lanthanum lutetium niobium oxide (LaLuNb2O8) in #8, (001) biaxial strain, ε = -2% | r2SCAN | average volume per atom: 13.1 Å³/atom
intermetallic LiPtAl2 in #225 | PBEsol | C44: 112.2 GPa | Poisson's ratio (Hill): 0.282 | longitudinal sound velocity v_l (polycrystalline): 5.407 km s⁻¹ | aggregate shear-wave velocity V_S: 2.980 km s⁻¹ | Debye temperature Θ_D from the average sound velocity: 412.7 K
GaBNAs in #187, pressure: 1.5 GPa | HSE06+D3 | average volume per atom: 15.6 Å³/atom
silver mercury aluminum sulfide (AgHg2AlS4) in #121 | PBEsol (remark: doubtful) | reciprocal of the direction-averaged inverse hole effective mass: 1.085 m0
Al5P3As2 in #8 | r2SCAN (remark: without LO-TO splitting) | ω_max(Γ): 436 cm-1
Ga3AlP2As2 in #42 | PBEsol (remark: doubtful) | low-frequency dielectric constant: 13.2
intermetallic MnV2 in #141 | OFR2 (remark: doubtful) | calculated band gap: 0.00 eV
SnGe4 in R3m | PET-OMat-S (machine-learned potential) | modulus of rigidity (Hill average): 33.06 GPa | Young's modulus (Voigt–Reuss–Hill average): 81.32 GPa | C11: 97.53 GPa | C12: 28.26 GPa | C13: 22.51 GPa | C33: 110.0 GPa